DFT results

| crystal | system | method | remark | valence band maximum below the vacuum level [eV] |
|---|---|---|---|---|
| VSe2 | atomically thin sheet | HSE | - | 6.24 |
| ordered InSe0.5S0.5 | atomically thin sheet | GGA-PBE | doubtful | 6.04 |
| NiSnO2Cl2 | sheet, +0.75% uniaxial strain along a shortest lattice vector | rSCAN | doubtful | 4.79 |
| PtSSe | atomically thin sheet, both in-plane lattice constants changed by -1% | MS2 | doubtful | 6.54 |
| SnSSe | atomically thin sheet, both in-plane lattice constants changed by +1.2% | HSE | doubtful | 6.67 |
| MgZnAsCl | atomically thin sheet, both in-plane lattice constants changed by +1% | GGA-PBE | doubtful | 4.78 |
| CdTiCl6 | atomically thin sheet, both in-plane lattice constants changed by +2.4% | HSE | - | 8.78 |
| ordered Hf0.5Zr0.5Se2 | atomically thin sheet, +3% uniaxial strain along the shortest lattice vector | r²SCAN | - | 5.98 |
| CdCl2 | atomically thin sheet | WC | - | 7.80 |
| HfS3 | atomically thin sheet, both in-plane lattice constants changed by +2.4% | GGA-PBE | - | 6.18 |
| WSeTe | atomically thin sheet | MS2 | doubtful | 5.41 |
| BN | atomically thin sheet | GGA-PBE | - | 5.81 |
| CdBr2 | atomically thin sheet, lattice fixed to that of CdCl2 | revPBE+D3(BJ) | - | 6.85 |
| ordered Hf0.5Zr0.5SSe | atomically thin sheet, both in-plane lattice constants changed by +2% | HSE06@PBE | doubtful | 6.51 |
| ordered TiSe1.5S1.5 | atomically thin sheet, lattice fixed to that of Hf2Se3S3 | r2SCANh | doubtful: the step to a band edge, which was taken from another method's bands, may not hold here | 5.89 |
| GaSe | sheet | DFT-LDA | - | 5.88 |